Calculated properties

Compound; Symmetry; System; Method; Calculated band gap E_g [eV]; experiment
La₃As₂O; Immm; -; HSE06; 0.00; -
Cu₄TiTe₄; I4̄2m; at 2 GPa; DSH; 1.79; -
Mg2BiS; R-3m; -; HSE06; 0.00; -
Nb3Cu2; I4/mmm; -; PBEsol; 0.00; -
K₂TiRuC₆; Fm3̄m; -; HSE06; 0.00; -
Mg₅CdS₂Se₂Te₂; P1; -; r2SCANh; 2.79; -
PtS₂; R3̄m; -3.6% biaxial strain in the (0001) plane, other dimensions held; HSE06+D3(BJ); 1.01; unstrained PtS2 (P-3m1): band gap = 0.95 eV
SnSi4C; Imm2; at 12 GPa; HSE06; 0.00; -
Ca₂Cu₂BiAs; P6̄m2; -; mBEEF; 0.00; -
IrBiS; Pca2₁; -; r2SCAN; 0.83; -
Ge₃Pb₃C₂; Cm; -; HSE06; 0.00; -
InGaB₂Sb₄; Amm2; -; BEEF-vdW; 0.00; -